{"compound": "K2Ca2(SO4)3", "space_group": "P212121", "method": "r²SCAN", "electrons per atom (filled shells, K 3p)": 6.0, "band centre from the valence band top (filled shells, K 3p) [eV]": -10.94, "electrons per atom (filled shells, S 3p)": 1.2, "band centre from the valence band top (filled shells, S 3p) [eV]": -5.80, "electrons per atom (filled shells, O 2p)": 5.0, "band centre from the valence band top (filled shells, O 2p) [eV]": -2.47}
{"compound": "CaSb3O(PO4)3", "space_group": "P21/m, no. 11", "method": "r²SCAN+SOC", "valence spin splitting [meV]": 0.00, "valence spin splitting coefficient α [eV Å]": 0.00, "conduction spin splitting [meV]": 0.00, "conduction spin splitting coefficient α [eV Å]": 0.00}
{"compound": "C4H11N9O8", "space_group": "P-1, no. 2", "method": "r²SCAN+rVV10", "formation energy [eV per atom]": -0.42}
{"compound": "Mg7Zn2Ga2 intermetallic", "space_group": "C2/m, no. 12", "method": "r²SCAN", "quadrupole coupling size (Ga) [MHz]": 18.3, "highest NQR line (Ga) [MHz]": 9.42}
{"compound": "LaCu2Au4", "space_group": "I4/mmm", "method": "r²SCAN", "absorption of a small sphere in water (400 to 700 nm) [μm²/μm³]": 22, "absorption of a small sphere in water (700 to 1350 nm) [μm²/μm³]": 4.6}
{"compound": "germanium dioxide", "space_group": "Cc, no. 9", "method": "r²SCAN", "r2SCAN gap without the coupling [eV]": 4.31, "expt.": "GeO2 (rutile, P42/mnm): optical gap = 5.35 eV (direct-allowed transition)"}
{"compound": "Cs2AgAsBr6", "space_group": "Fm-3m, no. 225", "method": "r²SCAN+rVV10", "mean electron effective mass [electron masses]": 0.27}
{"compound": "ordered Mg0.4Hg0.2Zn0.4Se", "space_group": "I-4m2, no. 119", "method": "r²SCAN+rVV10 shifted to the HSE06 gap", "calculated onset above band gap [eV]": 0.04, "onset of direct absorption at 10 per μm [eV]": 2.88, "direct absorption at 589 nm [per μm]": 2.4, "efficiency of an ideal solar cell 0.5 μm thick by direct absorption [%]": 22.7}
{"compound": "Rh8Ir", "space_group": "I4/mmm", "method": "r²SCAN", "mean Bader charge (Rh) [e]": 0.02, "mean Bader charge (Ir) [e]": -0.13}
{"compound": "ordered Mg1.5Zn0.5Pt", "space_group": "Cmmm, no. 65", "method": "r²SCAN", "interband ε2 (3 eV)": 5.8, "interband ε2 (5 eV)": 3.8}
{"compound": "MnScSn2Te5", "space_group": "Cmc21", "method": "r²SCAN+rVV10", "mean Bader charge (Mn) [e]": 0.86, "mean Bader charge (Sc) [e]": 1.66, "mean Bader charge (Sn) [e]": 0.69, "mean Bader charge (Te) [e]": -0.78}
{"compound": "SrScCu10 intermetallic", "space_group": "Pmmm, no. 47", "method": "r²SCAN", "elastic constant (C11) [GPa]": 197, "elastic constant (C12) [GPa]": 83.2, "elastic constant (C13) [GPa]": 72.9, "elastic constant (C22) [GPa]": 158, "elastic constant (C23) [GPa]": 78.6, "elastic constant (C33) [GPa]": 155}